{"formula": "Na3PmDy2Te6", "sg": "C2/m", "xc": "HSE06 hybrid DFT", "remark": "4f levels left out", "computed smallest valence-to-conduction band separation at the same k-point [eV]": 2.38, "computed fundamental gap including spin–orbit effects [eV]": 1.44, "computed direct band gap with SOC [eV]": 2.25}
{"formula": "KAc2NbO6", "sg": "C2/m", "xc": "r2SCAN meta-GGA", "computed smallest valence-to-conduction band separation at the same k-point [eV]": 4.18, "computed fundamental gap including spin–orbit effects [eV]": 4.14}
{"formula": "Ni3TeO8", "sg": "P2", "xc": "HSE06 hybrid DFT", "computed smallest valence-to-conduction band separation at the same k-point [eV]": 0.77}
{"formula": "CsCaUCl6", "sg": "P-31c", "xc": "HSE06 hybrid DFT", "computed smallest valence-to-conduction band separation at the same k-point [eV]": 3.40}
{"formula": "CuMgMn4O8", "sg": "P1", "xc": "r2SCAN+U", "computed smallest valence-to-conduction band separation at the same k-point [eV]": 0.63}
{"formula": "C11H16ClNO3", "sg": "P-1", "xc": "HSE06 hybrid DFT", "computed smallest valence-to-conduction band separation at the same k-point [eV]": 3.05, "computed fundamental gap including spin–orbit effects [eV]": 3.01}
{"formula": "Ba2SrI6", "sg": "P-62m", "xc": "HSE06 hybrid DFT", "computed smallest valence-to-conduction band separation at the same k-point [eV]": 3.70, "computed fundamental gap including spin–orbit effects [eV]": 3.34, "computed direct band gap with SOC [eV]": 3.34}
{"formula": "Rb2AuHCl6", "sg": "I4/mmm", "xc": "HSE06 hybrid DFT", "computed smallest valence-to-conduction band separation at the same k-point [eV]": 2.68, "computed fundamental gap including spin–orbit effects [eV]": 2.64, "computed direct band gap with SOC [eV]": 2.69}
{"formula": "C15H12CuIN2O", "sg": "P-1", "xc": "r2SCAN+rVV10", "computed smallest valence-to-conduction band separation at the same k-point [eV]": 0.56, "computed fundamental gap including spin–orbit effects [eV]": 0.52}
{"formula": "Ca4CmO(BO3)3", "sg": "Cm", "xc": "HSE06 hybrid DFT", "computed smallest valence-to-conduction band separation at the same k-point [eV]": 5.67, "computed fundamental gap including spin–orbit effects [eV]": 5.12}
{"formula": "CaCrO4", "sg": "Cmcm", "xc": "HSE06 hybrid DFT", "computed smallest valence-to-conduction band separation at the same k-point [eV]": 4.18, "computed fundamental gap including spin–orbit effects [eV]": 4.18}
{"formula": "Na3Ba2EuBiSb2", "sg": "Amm2", "xc": "HSE06 hybrid DFT", "computed smallest valence-to-conduction band separation at the same k-point [eV]": 1.18}
{"formula": "TlTaBr6", "sg": "C2/c", "xc": "HSE06 hybrid DFT", "computed smallest valence-to-conduction band separation at the same k-point [eV]": 2.53, "computed fundamental gap including spin–orbit effects [eV]": 2.43, "computed direct band gap with SOC [eV]": 2.43}
{"formula": "Y2MgHfO6", "sg": "P21/c", "xc": "r2SCAN meta-GGA", "computed smallest valence-to-conduction band separation at the same k-point [eV]": 5.59, "computed fundamental gap including spin–orbit effects [eV]": 5.31}
{"formula": "In2GeF6", "sg": "Fm-3m", "xc": "HSE06 hybrid DFT", "computed smallest valence-to-conduction band separation at the same k-point [eV]": 4.50, "computed fundamental gap including spin–orbit effects [eV]": 4.48}
{"formula": "Hg2Cd2ZnTe5", "sg": "I-4m2", "xc": "GW (G0W0@r2SCAN)", "computed smallest valence-to-conduction band separation at the same k-point [eV]": 0.89, "Z_VBM": 0.73, "renormalisation factor Z at the conduction-band minimum": 0.75, "computed fundamental gap including spin–orbit effects [eV]": 0.65, "computed direct band gap with SOC [eV]": 0.65}